Simulation summary

[HSE06 hybrid DFT] monazite-type LaAsO4 (space group P21/c): total magnetic moment per atom = 0.00 μB per atom